Calculated properties

Calculations on V₂MgLuO₆ in No. 4 with r²SCAN+U fit to orders yield a spin-wave stiffness constant from a fit to the energies of magnetic configurations of 75 meV Å². Calculations on VNbF₆ in No. 2 with r²SCAN+U fit to orders yield a spin-wave stiffness constant from a fit to the energies of magnetic configurations of 33 meV Å².